Relaxed structures from a DFT study of one He atom in amorphous TiSi2O6

They can include metastable forms, forms that only their symmetry keeps from distorting, and reference structures, such as a clean host or a free molecule. Many lattices were held, and may come from another functional. Learned potentials proposed many of the starting structures, and made any amorphous part.

A cell of the film with one added He (1 He, 72 O, 24 Si and 12 Ti atoms), relaxed in r2SCAN+rVV10:
109
Lattice="11.4199 -0.3749 0.1033 -0.3568 11.3142 0.1828 0.1033 0.1897 11.7594" pbc="T T T"
O 1.353 9.587 0.261
O 3.005 7.5 0.428
O 0.301 4.223 0.508
O 7.342 3.656 0.584
O 4.298 0.86 0.803
O 10.177 7.317 0.797
Si 2.765 9.045 0.815
O 9.382 9.792 0.759
O 6.18 10.932 0.804
O 8.894 1.317 1.035
Si 3.464 2.208 1
O 4.375 3.395 1.644
O 5.105 6.011 1.698
O 7.778 6.751 1.809
O 2.22 1.87 1.986
Si 0.563 4.73 2.027
Ti 9.111 11.016 2.004
O 2.113 5.271 2.121
Ti 7.428 2.845 2.155
Ti 9.606 6.726 2.44
O 2.78 9.212 2.414
Si 6.226 11.115 2.43
O 6.502 1.372 2.624
O 10.837 5.392 2.574
Ti 3.738 4.72 2.753
O 7.67 10.553 2.941
O 10.826 0.01 2.952
Ti 6.601 6.245 3.006
O 0.48 3.468 3.064
O 5.061 10.29 3.112
O 8.949 3.053 3.177
O 6.733 4.194 3.347
Si 1.782 2.562 3.402
O 10.137 8.036 3.578
Si 3.604 9.857 3.645
O 3.01 3.478 3.913
O 8.499 5.911 4.035
O 6.325 7.714 4.053
O 4.636 5.575 4.168
O 2.791 11.088 4.254
Ti 8.295 4.188 4.396
Ti 11.381 -0.041 4.643
O 1.402 1.502 4.589
O 3.948 8.724 4.762
Si 10.636 8.139 5.116
O -0.049 9.961 5.183
Si 5.409 8.211 5.302
O 0.32 7.381 5.377
Ti 3.171 0.619 5.748
Si 4.187 5.715 5.731
O 10.167 0.525 5.838
O 2.597 6.025 5.772
He 0.238 3.65 5.984
O 4.891 0.187 6.061
O 8.323 3.579 6.109
O 9.35 8.106 6.131
O 6.118 9.381 6.183
O 5.071 6.959 6.285
Si 1.442 6.913 6.461
O 3.061 2.265 6.574
O 4.594 4.418 6.579
O 2.04 10.805 7.096
O 2.101 8.174 7.207
Si 5.338 10.426 7.166
Si 9.986 0.425 7.45
Si 4.07 3.157 7.441
O 0.705 5.969 7.54
Si 8.716 3.288 7.638
O 8.969 1.663 7.848
O 5.33 2.229 7.874
Ti 9.005 8.378 7.884
Si 2.582 9.519 7.939
O 4.203 9.612 8.023
O 9.906 4.296 8.063
O 9.223 10.227 8.067
O 6.402 11.215 8.105
O 11.383 0.842 8.187
O 10.071 7.017 8.514
O 7.392 7.81 8.52
O 7.475 3.466 8.65
Si 10.803 5.567 8.558
O 3.39 3.726 8.808
Ti 6.516 1.415 8.922
O 1.948 9.524 9.424
Si 0.201 1.493 9.661
O 0.576 3.034 9.993
O 5.375 0.629 10.107
O 11.254 5.24 10.085
Si 7.289 7.353 10.098
O 1.288 0.444 10.213
Si 3.922 3.916 10.316
O 7.588 5.757 10.259
O 5.526 3.597 10.393
O 10.201 0.826 10.536
O 7.682 1.832 10.495
Ti 7.27 3.994 10.502
O 10.89 9.128 10.479
Si 0.956 10.137 10.529
O 3.806 5.443 10.831
O 5.848 7.601 10.807
O 8.445 8.274 10.77
Si 11.232 3.856 10.898
O 9.653 3.362 10.97
Si 9.117 1.819 11.195
O 3.1 2.924 11.297
Si 5.23 0.055 11.594
Si 9.776 8.68 11.581
Ti 4.574 6.747 11.799
O 4.064 9.985 11.788

A cell of the film with one added He (1 He, 72 O, 24 Si and 12 Ti atoms), relaxed in r2SCAN+rVV10:
109
Lattice="11.4199 -0.3749 0.1033 -0.3568 11.3142 0.1828 0.1033 0.1897 11.7594" pbc="T T T"
O 1.387 9.54 0.246
O 3.054 7.47 0.442
O 0.33 4.204 0.508
O 7.378 3.641 0.56
O 4.33 0.827 0.801
O 10.225 7.289 0.802
Si 2.803 9.018 0.807
O 9.448 9.77 0.759
O 6.214 10.905 0.784
O 8.931 1.289 1.015
Si 3.506 2.182 1.001
O 4.425 3.361 1.646
O 5.154 5.976 1.703
O 7.819 6.724 1.816
O 2.256 1.854 1.985
Si 0.606 4.709 2.026
Ti 9.156 10.998 1.995
Ti 7.459 2.827 2.13
O 2.161 5.237 2.112
Ti 9.646 6.7 2.442
O 2.813 9.209 2.403
Si 6.268 11.091 2.41
O 6.546 1.348 2.602
O 10.888 5.377 2.58
Ti 3.786 4.691 2.75
O 7.711 10.526 2.92
O 10.862 0 2.953
Ti 6.648 6.214 3.021
O 8.994 3.032 3.132
O 0.521 3.453 3.071
O 5.103 10.27 3.097
O 6.776 4.158 3.347
Si 1.822 2.543 3.403
O 10.157 8.019 3.577
Si 3.643 9.851 3.631
O 3.056 3.452 3.913
O 8.539 5.871 4.038
O 6.363 7.686 4.061
O 4.68 5.55 4.167
O 2.836 11.087 4.24
Ti 8.349 4.14 4.379
Ti 11.419 -0.06 4.642
O 1.438 1.486 4.591
O 3.981 8.717 4.747
Si 10.658 8.121 5.114
O -0.02 9.939 5.179
Si 5.435 8.197 5.296
O 0.339 7.359 5.371
Ti 3.209 0.606 5.74
Si 4.21 5.7 5.723
O 2.618 6.004 5.741
O 10.21 0.504 5.842
O 4.928 0.174 6.053
O 8.408 3.482 6.075
O 9.373 8.087 6.13
O 6.151 9.364 6.176
O 5.072 6.956 6.282
Si 1.471 6.892 6.443
O 3.095 2.25 6.569
O 4.619 4.412 6.583
He 7.401 5.816 6.817
O 2.074 10.786 7.079
O 2.136 8.154 7.183
Si 5.372 10.41 7.159
Si 4.102 3.143 7.438
Si 10.045 0.397 7.454
O 0.748 5.946 7.53
Si 8.773 3.242 7.62
O 9.028 1.625 7.867
O 5.365 2.216 7.863
Ti 9.05 8.358 7.887
Si 2.615 9.498 7.92
O 9.957 4.262 8.036
O 4.235 9.595 8.011
O 9.285 10.199 8.071
O 6.436 11.198 8.099
O 11.446 0.815 8.184
Si 10.844 5.534 8.544
O 10.102 6.98 8.505
O 7.43 7.827 8.537
O 7.526 3.443 8.622
O 3.422 3.704 8.809
Ti 6.545 1.398 8.915
O 1.977 9.497 9.402
Si 0.248 1.464 9.661
O 0.621 3.003 10.001
O 5.401 0.614 10.098
O 11.294 5.207 10.072
Si 7.326 7.341 10.106
O 1.326 0.411 10.22
O 7.618 5.74 10.235
Si 3.967 3.891 10.312
O 5.571 3.567 10.369
O 10.239 0.797 10.521
O 7.718 1.81 10.478
Ti 7.315 3.974 10.477
O 10.926 9.092 10.467
Si 0.992 10.102 10.518
O 3.861 5.416 10.832
O 5.889 7.585 10.821
O 8.484 8.244 10.794
Si 11.271 3.829 10.894
O 9.692 3.335 10.954
Si 9.154 1.791 11.176
O 3.148 2.901 11.297
Si 5.261 0.03 11.582
Si 9.824 8.651 11.586
Ti 4.623 6.719 11.808
O 4.094 9.96 11.77

A cell of the film with one added He (1 He, 72 O, 24 Si and 12 Ti atoms), relaxed in r2SCAN+rVV10:
109
Lattice="11.795 0.0352 -0.0403 0.0325 11.7829 0.3446 -0.0397 0.3433 11.582" pbc="T T T"
O 5.934 0.814 0.175
Si 5.585 5.551 0.363
Si 4.377 0.479 0.532
O 3.568 1.859 0.472
Si 7.381 0.376 0.778
O 10.927 1.565 0.82
Si 9.545 2.372 0.839
Si 0.122 0.231 0.947
O 1.708 4.177 1.066
O 4.605 4.486 1.055
O 3.008 7.273 1.147
O 0.432 7.854 1.084
O 8.269 1.581 1.463
Ti 3.298 3.314 1.505
O 9.637 3.853 1.451
O 6.125 6.566 1.519
O 1.393 0.536 1.916
O 11.071 10.851 1.918
O 10.833 6.06 2.248
O 7.069 11.105 2.306
O 4.473 11.636 2.408
Si 11.737 7.368 2.511
Si 9.696 4.985 2.614
O 8.282 5.722 2.741
O 2.692 9.572 2.755
Ti 2.861 7.818 2.891
Si 6.774 6.24 2.971
O 3.414 2.716 3.153
O 10.881 8.547 3.207
Si 5.79 11.261 3.321
O 1.292 7.056 3.411
Si 11.075 10.147 3.388
Ti 2.185 11.193 3.492
O 5.867 5.118 3.704
O 6.826 7.561 3.924
O 6.014 0.689 4.016
O 10.074 4.25 4.002
O 4.237 7.555 4.03
O 5.553 9.881 4.084
O 0.644 10.527 4.205
O 9.827 10.653 4.255
O 3.078 0.254 4.405
O 7.127 3.036 4.552
Si 5.545 8.34 4.558
O 8.508 0.841 4.926
Ti 3.346 2.03 4.91
Si 7.041 1.484 5.008
Si 5.97 4.115 4.966
O 1.67 2.576 5.281
O 4.636 3.33 5.384
Si 10.378 4.818 5.474
O 11.258 6.218 5.461
Si 9.356 11.29 5.645
O 9.085 5.487 6.221
O 5.552 8.307 6.173
O 6.428 4.974 6.278
O 11.077 3.683 6.367
O 8.394 10.202 6.364
O 6.489 1.428 6.513
O 10.594 11.683 6.602
O 3.711 1.292 6.785
Ti 0.875 2.904 6.838
Ti 10.359 7.084 6.8
O 4.317 10.442 7.144
O 8.459 7.682 7.227
O 11.027 8.709 7.27
Ti 7.522 5.846 7.38
Si 5.211 9.157 7.519
Si 11.042 0.34 7.739
O 0.444 1.371 7.708
Si 8.156 9.261 7.659
O 2.01 3.959 7.755
Ti 5.508 1.922 7.977
Si 3.807 11.716 8.011
O 6.655 9.519 8.166
O 10.867 6.182 8.262
O 9.771 0.999 8.517
O 3.746 5.818 8.477
O 6.314 6.578 8.533
O 4.492 3.308 8.624
O 4.389 8.309 8.624
O 4.977 0.369 8.707
Si 3.238 4.308 8.746
O 8.184 4.716 8.669
Si 10.803 9.35 8.772
O 9.189 9.648 8.847
O 11.559 10.783 8.891
O 2.504 11.364 8.895
O 7.053 2.099 9.06
Si 4.827 6.828 9.116
Ti 8.532 1.484 9.708
O 11.257 8.307 9.902
Ti 11.093 6.449 10.016
O 2.622 4.284 10.257
Ti 8.35 4.808 10.427
O 11.733 4.731 10.505
Ti 2.099 11.039 10.629
O 9.426 6.208 10.705
O 4.851 6.711 10.732
O 9.077 3.009 10.824
O 1.998 9.248 10.841
O 1.383 6.607 10.856
Si 1.426 4.937 11.114
O 6.827 5.082 11.312
He 6.335 9.534 11.264
O 0.697 11.941 11.417
O 8.275 12.079 11.411
O 3.585 11.532 11.534
Si 1.718 7.959 11.752

A cell of the film with one added He (1 He, 72 O, 24 Si and 12 Ti atoms), relaxed in r2SCAN+rVV10:
109
Lattice="11.795 0.0352 -0.0403 0.0325 11.7829 0.3446 -0.0397 0.3433 11.582" pbc="T T T"
O 5.923 0.821 0.172
Si 5.578 5.556 0.36
Si 4.367 0.484 0.528
O 3.558 1.863 0.469
He 8.809 8.611 0.632
Si 7.371 0.379 0.772
O 10.918 1.567 0.816
Si 9.536 2.374 0.836
Si 0.113 0.233 0.943
O 1.701 4.184 1.063
O 4.599 4.489 1.051
O 3.001 7.275 1.144
O 0.424 7.857 1.079
O 9.63 3.855 1.448
O 8.26 1.582 1.458
Ti 3.29 3.319 1.501
O 6.114 6.57 1.516
O 1.385 0.538 1.911
O 11.061 10.854 1.914
O 10.826 6.062 2.243
O 7.059 11.106 2.299
O 4.463 11.639 2.404
Si 11.73 7.37 2.505
Si 9.688 4.988 2.609
O 8.275 5.727 2.734
O 2.683 9.572 2.753
Ti 2.854 7.82 2.888
Si 6.767 6.244 2.966
O 3.404 2.721 3.149
O 10.873 8.549 3.201
Si 5.781 11.263 3.315
O 1.284 7.057 3.407
Si 11.065 10.149 3.385
Ti 2.176 11.195 3.487
O 5.862 5.121 3.7
O 6.819 7.565 3.921
O 6.005 0.691 4.01
O 10.064 4.255 3.999
O 4.229 7.557 4.029
O 5.545 9.883 4.079
O 0.634 10.531 4.202
O 9.817 10.652 4.252
O 3.067 0.259 4.4
O 7.119 3.037 4.548
Si 5.537 8.343 4.554
O 8.497 0.84 4.922
Ti 3.336 2.034 4.906
Si 7.031 1.485 5.004
Si 5.963 4.118 4.963
O 1.66 2.581 5.278
O 4.628 3.334 5.379
Si 10.368 4.82 5.473
O 11.25 6.219 5.46
Si 9.345 11.289 5.641
O 9.076 5.49 6.218
O 5.547 8.311 6.17
O 6.421 4.975 6.276
O 11.064 3.683 6.364
O 8.383 10.203 6.362
O 6.479 1.429 6.508
O 10.584 11.683 6.598
O 3.7 1.294 6.779
Ti 0.864 2.906 6.835
Ti 10.352 7.085 6.798
O 4.31 10.444 7.14
O 8.451 7.684 7.227
O 11.019 8.711 7.268
Ti 7.514 5.848 7.378
Si 5.202 9.159 7.516
Si 11.032 0.342 7.735
O 0.435 1.371 7.702
Si 8.146 9.263 7.658
O 1.998 3.961 7.753
Ti 5.498 1.925 7.973
Si 3.796 11.718 8.006
O 6.646 9.519 8.168
O 10.861 6.183 8.26
O 9.762 1.002 8.513
O 3.737 5.819 8.472
O 6.304 6.579 8.528
O 4.479 3.309 8.618
O 4.378 8.31 8.618
O 4.967 0.372 8.702
Si 3.227 4.31 8.742
O 8.176 4.721 8.669
Si 10.793 9.353 8.769
O 9.18 9.651 8.845
O 11.55 10.786 8.888
O 2.493 11.366 8.89
O 7.043 2.102 9.055
Si 4.816 6.83 9.111
Ti 8.523 1.488 9.703
O 11.248 8.311 9.9
Ti 11.087 6.452 10.014
O 2.614 4.288 10.254
Ti 8.346 4.813 10.427
O 11.725 4.735 10.505
Ti 2.09 11.042 10.625
O 9.421 6.213 10.706
O 4.841 6.714 10.727
O 9.069 3.011 10.821
O 1.99 9.252 10.838
O 1.376 6.612 10.851
Si 1.419 4.942 11.111
O 6.822 5.089 11.31
O 0.688 11.943 11.413
O 8.266 12.081 11.405
O 3.576 11.537 11.529
Si 1.711 7.962 11.749

A cell of the film with one added He (1 He, 72 O, 24 Si and 12 Ti atoms), relaxed in r2SCAN+rVV10:
109
Lattice="11.795 0.0352 -0.0403 0.0325 11.7829 0.3446 -0.0397 0.3433 11.582" pbc="T T T"
O 5.925 0.819 0.182
Si 5.585 5.549 0.366
Si 4.368 0.481 0.537
O 3.557 1.859 0.48
Si 7.373 0.377 0.78
O 10.921 1.564 0.822
Si 9.539 2.37 0.841
Si 0.114 0.229 0.95
O 1.706 4.184 1.07
O 4.607 4.482 1.058
O 0.429 7.857 1.086
O 3.005 7.275 1.151
O 8.264 1.58 1.465
Ti 3.294 3.317 1.509
O 9.633 3.851 1.453
O 6.122 6.564 1.523
O 1.385 0.533 1.919
O 11.061 10.85 1.921
O 10.829 6.06 2.245
O 7.061 11.104 2.307
O 4.464 11.633 2.412
Si 11.733 7.367 2.512
Si 9.693 4.984 2.614
O 8.279 5.721 2.745
O 2.688 9.569 2.767
Ti 2.857 7.815 2.896
Si 6.771 6.238 2.975
O 3.407 2.722 3.158
O 10.875 8.545 3.208
Si 5.782 11.258 3.323
O 1.286 7.053 3.413
Si 11.066 10.145 3.392
Ti 2.177 11.192 3.496
O 5.864 5.116 3.708
O 6.823 7.559 3.929
O 6.006 0.684 4.019
O 10.074 4.252 4.003
O 4.234 7.549 4.032
O 5.547 9.877 4.086
O 0.635 10.526 4.209
O 9.817 10.646 4.26
O 3.067 0.259 4.407
O 7.12 3.032 4.554
Si 5.54 8.337 4.56
O 8.502 0.838 4.925
Ti 3.338 2.033 4.914
Si 7.034 1.48 5.01
Si 5.965 4.113 4.97
O 1.664 2.582 5.288
O 4.632 3.33 5.39
Si 10.375 4.824 5.475
O 11.252 6.225 5.46
Si 9.349 11.288 5.647
O 9.081 5.492 6.22
O 5.546 8.304 6.176
O 6.427 4.971 6.282
O 11.071 3.692 6.372
He 2.184 7.858 6.374
O 8.386 10.205 6.372
O 6.484 1.423 6.515
O 10.589 11.685 6.602
O 3.704 1.289 6.786
Ti 0.867 2.909 6.845
Ti 10.354 7.089 6.8
O 4.307 10.437 7.145
O 8.453 7.683 7.23
O 11.019 8.716 7.271
Ti 7.519 5.846 7.382
Si 5.203 9.154 7.521
Si 11.032 0.344 7.74
O 0.432 1.376 7.713
Si 8.148 9.262 7.665
O 2.002 3.962 7.764
Ti 5.5 1.918 7.978
Si 3.798 11.713 8.011
O 6.647 9.519 8.17
O 10.869 6.187 8.26
O 9.757 1.001 8.514
O 3.747 5.814 8.477
O 6.313 6.577 8.537
O 4.483 3.302 8.627
O 4.383 8.306 8.627
O 4.97 0.364 8.706
O 8.185 4.717 8.669
Si 3.234 4.306 8.751
Si 10.796 9.354 8.774
O 9.182 9.646 8.853
O 11.549 10.788 8.894
O 2.495 11.364 8.896
O 7.043 2.1 9.063
Si 4.824 6.825 9.119
Ti 8.522 1.485 9.709
O 11.256 8.31 9.901
Ti 11.094 6.451 10.014
O 2.624 4.288 10.265
Ti 8.351 4.809 10.427
O 11.735 4.734 10.504
Ti 2.093 11.041 10.631
O 9.428 6.208 10.704
O 4.848 6.708 10.735
O 9.072 3.008 10.826
O 1.995 9.251 10.844
O 1.381 6.611 10.857
Si 1.426 4.941 11.118
O 6.829 5.083 11.313
O 0.689 11.939 11.42
O 8.264 12.079 11.412
O 3.579 11.535 11.536
Si 1.715 7.962 11.755

A cell of the film with one added He (1 He, 72 O, 24 Si and 12 Ti atoms), relaxed in r2SCAN+rVV10:
109
Lattice="11.795 0.0352 -0.0403 0.0325 11.7829 0.3446 -0.0397 0.3433 11.582" pbc="T T T"
O 5.931 0.804 0.169
Si 5.584 5.54 0.358
Si 4.375 0.467 0.527
O 3.565 1.847 0.469
Si 7.379 0.364 0.768
O 10.925 1.55 0.813
Si 9.544 2.358 0.833
Si 0.12 0.216 0.942
O 4.604 4.474 1.048
O 1.706 4.164 1.06
O 3.008 7.258 1.143
O 0.433 7.841 1.08
O 9.638 3.838 1.447
O 8.269 1.566 1.456
Ti 3.296 3.303 1.5
O 6.124 6.554 1.514
O 1.391 0.521 1.912
O 11.07 10.836 1.914
O 10.834 6.045 2.243
O 7.067 11.09 2.295
O 4.472 11.623 2.402
Si 11.738 7.353 2.506
Si 9.696 4.971 2.609
O 8.282 5.709 2.734
O 2.693 9.557 2.752
Ti 2.861 7.803 2.886
Si 6.774 6.227 2.966
O 3.41 2.707 3.148
O 10.881 8.532 3.203
Si 5.79 11.246 3.312
O 1.292 7.041 3.408
Si 11.073 10.132 3.384
Ti 2.184 11.179 3.487
O 5.868 5.104 3.698
O 6.826 7.547 3.921
O 6.016 0.674 4.007
O 10.072 4.238 3.998
O 4.237 7.54 4.025
O 5.554 9.867 4.077
O 0.644 10.511 4.202
O 9.827 10.638 4.252
O 3.076 0.245 4.398
O 7.127 3.021 4.546
Si 5.544 8.327 4.552
O 8.508 0.828 4.921
Ti 3.341 2.02 4.904
Si 7.04 1.47 5.001
Si 5.97 4.101 4.96
O 1.665 2.566 5.276
O 4.636 3.316 5.378
Si 10.375 4.805 5.471
O 11.257 6.205 5.46
Si 9.356 11.276 5.641
O 9.082 5.476 6.216
O 5.551 8.295 6.168
O 6.428 4.959 6.273
O 11.069 3.669 6.366
O 8.393 10.19 6.361
O 6.486 1.412 6.506
He 2.185 8.012 6.466
O 10.595 11.67 6.597
O 3.705 1.28 6.779
Ti 0.87 2.894 6.833
Ti 10.357 7.072 6.795
O 4.316 10.43 7.137
O 8.457 7.67 7.224
O 11.025 8.697 7.266
Ti 7.519 5.834 7.375
Si 5.209 9.145 7.513
Si 11.041 0.33 7.734
O 0.444 1.36 7.704
O 2.004 3.953 7.747
Si 8.154 9.25 7.656
Ti 5.504 1.912 7.968
Si 3.804 11.704 8.004
O 6.654 9.508 8.163
O 10.867 6.17 8.258
O 9.769 0.991 8.509
O 3.741 5.809 8.472
O 6.31 6.564 8.526
O 4.485 3.298 8.613
O 4.387 8.299 8.619
O 4.973 0.359 8.7
Si 3.233 4.298 8.738
O 8.184 4.708 8.666
Si 10.801 9.34 8.768
O 9.187 9.636 8.844
O 11.556 10.773 8.888
O 2.502 11.349 8.889
O 7.05 2.091 9.05
Si 4.823 6.817 9.11
Ti 8.529 1.477 9.698
O 11.258 8.296 9.896
Ti 11.093 6.438 10.012
O 2.617 4.27 10.25
Ti 8.351 4.799 10.423
O 11.73 4.719 10.501
Ti 2.098 11.025 10.624
O 9.426 6.199 10.703
O 4.849 6.699 10.726
O 9.075 2.998 10.818
O 1.998 9.234 10.836
O 1.382 6.594 10.85
Si 1.424 4.924 11.108
O 6.827 5.071 11.306
O 0.696 11.926 11.412
O 8.271 12.069 11.399
O 3.584 11.52 11.529
Si 1.718 7.945 11.748

A cell of the film with one added He (1 He, 72 O, 24 Si and 12 Ti atoms), relaxed in r2SCAN+rVV10:
109
Lattice="11.795 0.0352 -0.0403 0.0325 11.7829 0.3446 -0.0397 0.3433 11.582" pbc="T T T"
O 5.913 0.859 0.171
Si 5.567 5.592 0.355
Si 4.357 0.52 0.527
O 3.546 1.899 0.466
Si 7.362 0.419 0.771
O 10.908 1.602 0.813
Si 9.528 2.411 0.832
Si 0.104 0.268 0.942
O 4.586 4.527 1.046
O 1.689 4.215 1.059
O 2.991 7.31 1.141
O 0.415 7.896 1.079
O 9.624 3.891 1.446
O 8.251 1.622 1.456
Ti 3.28 3.354 1.498
O 6.108 6.606 1.511
O 1.375 0.573 1.911
O 11.053 10.888 1.913
O 10.816 6.101 2.241
O 7.05 11.146 2.298
O 4.453 11.676 2.403
Si 11.72 7.407 2.506
Si 9.68 5.024 2.607
O 8.265 5.76 2.733
O 2.674 9.608 2.753
Ti 2.844 7.854 2.885
Si 6.758 6.28 2.963
O 3.395 2.757 3.146
O 10.865 8.586 3.204
Si 5.771 11.301 3.314
O 1.275 7.092 3.405
Si 11.057 10.186 3.385
Ti 2.167 11.23 3.487
O 5.85 5.157 3.694
O 6.811 7.6 3.918
O 5.996 0.728 4.009
O 10.058 4.291 3.996
O 4.223 7.592 4.022
O 5.536 9.92 4.077
O 0.626 10.566 4.203
O 9.809 10.693 4.251
O 3.058 0.295 4.399
O 7.109 3.076 4.546
Si 5.529 8.379 4.55
O 8.49 0.881 4.921
Ti 3.326 2.071 4.903
Si 7.022 1.524 5.002
Si 5.951 4.156 4.958
O 1.65 2.618 5.274
O 4.618 3.371 5.376
Si 10.361 4.859 5.469
O 11.242 6.258 5.457
Si 9.338 11.33 5.64
O 9.067 5.53 6.213
He 2.148 8.027 6.222
O 5.534 8.349 6.166
O 6.409 5.018 6.268
O 11.056 3.723 6.363
O 8.375 10.243 6.359
O 6.469 1.466 6.506
O 10.576 11.724 6.597
O 3.689 1.334 6.778
Ti 0.856 2.944 6.832
Ti 10.341 7.124 6.793
O 4.301 10.486 7.137
O 8.44 7.723 7.221
O 11.009 8.75 7.264
Ti 7.503 5.888 7.371
Si 5.193 9.199 7.511
Si 11.024 0.381 7.734
O 0.426 1.412 7.703
O 1.99 4.001 7.748
Si 8.137 9.302 7.654
Ti 5.489 1.965 7.97
Si 3.787 11.758 8.004
O 6.637 9.56 8.162
O 10.85 6.221 8.255
O 9.753 1.04 8.512
O 3.724 5.862 8.47
O 6.293 6.618 8.524
O 4.473 3.353 8.614
O 4.37 8.351 8.615
O 4.957 0.413 8.701
Si 3.218 4.35 8.739
O 8.164 4.757 8.659
Si 10.785 9.39 8.766
O 9.172 9.687 8.842
O 11.541 10.823 8.886
O 2.485 11.404 8.889
O 7.035 2.142 9.052
Si 4.806 6.87 9.108
Ti 8.512 1.524 9.701
O 11.238 8.346 9.896
Ti 11.075 6.486 10.008
O 2.605 4.325 10.251
Ti 8.331 4.847 10.417
O 11.717 4.77 10.496
Ti 2.081 11.077 10.623
O 9.408 6.245 10.697
O 4.832 6.754 10.724
O 9.058 3.048 10.818
O 1.981 9.286 10.834
O 1.364 6.647 10.851
Si 1.408 4.976 11.108
O 6.808 5.122 11.303
O 0.68 11.978 11.412
O 8.253 12.119 11.403
O 3.567 11.572 11.528
Si 1.7 7.998 11.747

A cell of the film with one added He (1 He, 72 O, 24 Si and 12 Ti atoms), relaxed in r2SCAN+rVV10:
109
Lattice="11.795 0.0352 -0.0403 0.0325 11.7829 0.3446 -0.0397 0.3433 11.582" pbc="T T T"
O 5.941 0.807 0.195
Si 5.591 5.543 0.374
Si 4.383 0.469 0.545
O 3.575 1.849 0.482
Si 7.39 0.37 0.797
O 10.938 1.557 0.824
Si 9.556 2.363 0.85
Si 0.13 0.221 0.957
O 1.716 4.169 1.081
O 4.615 4.475 1.067
O 0.446 7.851 1.095
O 3.02 7.264 1.158
O 8.282 1.573 1.478
Ti 3.306 3.303 1.515
O 9.648 3.845 1.459
O 6.125 6.562 1.529
O 1.404 0.525 1.923
O 11.075 10.847 1.934
O 10.843 6.055 2.252
O 7.075 11.104 2.33
O 4.476 11.625 2.422
Si 11.749 7.359 2.519
Si 9.703 4.982 2.617
O 8.289 5.723 2.737
O 2.697 9.557 2.771
Ti 2.871 7.804 2.904
Si 6.783 6.237 2.978
O 3.421 2.703 3.162
O 10.895 8.539 3.218
Si 5.791 11.256 3.339
O 1.302 7.039 3.42
Si 11.083 10.139 3.403
Ti 2.194 11.183 3.502
O 5.882 5.112 3.713
He 11.142 1.604 3.821
O 6.835 7.557 3.933
O 6.005 0.685 4.036
O 10.073 4.253 4.01
O 4.246 7.545 4.046
O 5.558 9.875 4.102
O 0.651 10.523 4.219
O 9.832 10.632 4.273
O 3.082 0.244 4.418
O 7.138 3.026 4.56
Si 5.554 8.332 4.571
O 8.505 0.82 4.93
Ti 3.36 2.02 4.92
Si 7.045 1.476 5.021
Si 5.982 4.107 4.974
O 1.687 2.57 5.298
O 4.647 3.322 5.388
Si 10.383 4.813 5.483
O 11.265 6.212 5.473
Si 9.356 11.273 5.658
O 9.093 5.48 6.235
O 5.566 8.297 6.186
O 6.439 4.963 6.288
O 11.082 3.672 6.367
O 8.394 10.189 6.381
O 6.503 1.428 6.53
O 10.592 11.673 6.616
O 3.727 1.282 6.795
Ti 0.88 2.896 6.848
Ti 10.367 7.074 6.814
O 8.466 7.67 7.246
O 4.328 10.431 7.156
O 11.034 8.701 7.283
Ti 7.528 5.835 7.393
Si 5.219 9.145 7.532
O 0.445 1.363 7.716
Si 8.161 9.249 7.678
Si 11.045 0.331 7.751
O 2.01 3.948 7.773
Ti 5.516 1.914 7.992
Si 3.818 11.707 8.022
O 6.661 9.505 8.188
O 10.88 6.171 8.275
O 9.775 0.988 8.532
O 3.747 5.807 8.487
O 6.316 6.564 8.542
O 4.495 3.298 8.636
O 4.391 8.297 8.632
O 4.987 0.359 8.719
O 8.19 4.707 8.684
Si 3.241 4.296 8.76
Si 10.811 9.342 8.785
O 9.197 9.638 8.863
O 11.567 10.775 8.902
O 2.513 11.358 8.905
O 7.058 2.09 9.079
Si 4.828 6.816 9.125
Ti 8.536 1.472 9.725
O 11.267 8.298 9.913
Ti 11.103 6.439 10.029
O 2.629 4.273 10.273
Ti 8.359 4.799 10.441
O 11.741 4.722 10.52
Ti 2.108 11.028 10.639
O 9.436 6.199 10.717
O 4.853 6.698 10.741
O 9.083 2.998 10.836
O 2.011 9.238 10.848
O 1.391 6.598 10.869
Si 1.434 4.928 11.129
O 6.836 5.077 11.325
O 0.704 11.926 11.428
O 8.281 12.067 11.43
O 3.594 11.522 11.546
Si 1.73 7.951 11.763
